| crystal | space group | functional | result |
|---|---|---|---|
| YRu4Sb12 | Im-3 | r²SCAN | absorptive part of the interband relative permittivity at 3 eV 24; absorptive part of the interband relative permittivity at 5 eV 12 |
| ScZr6Co2 | Immm | r²SCAN | absorptive part of the interband relative permittivity at 0.5 eV 94; absorptive part of the interband relative permittivity at 0.75 eV 64; absorptive part of the interband relative permittivity at 1 eV 48; absorptive part of the interband relative permittivity at 1.25 eV 37; absorptive part of the interband relative permittivity at 1.5 eV 31; absorptive part of the interband relative permittivity at 2 eV 22 |